{"compound": "As₂Te₃", "space_group": "P2₁/c", "method": "r2SCAN+rVV10", "rigidity modulus [GPa]": 13, "Young's modulus [GPa]": 31}
{"compound": "Fe₃Co₂NiSi₂", "space_group": "P4̄m2", "method": "r²SCAN", "rigidity modulus [GPa]": 102, "Young's modulus [GPa]": 263}
{"compound": "CaGa₂P₂", "space_group": "P2/m", "method": "r²SCAN", "rigidity modulus [GPa]": 50, "Young's modulus [GPa]": 120}
{"compound": "PdMoO4", "space_group": "Cmmm", "method": "r2SCAN+U", "rigidity modulus [GPa]": 84, "Young's modulus [GPa]": 223}